TiMoRu₂ (P4/mmm) | DFT-PBEsol (remark: without LO-TO splitting) | ω_max(Γ) 284 cm^-1
MnPt₄Pd₃ (I4/mmm) | DFT (LDA) | net spin moment 0.55 μB/atom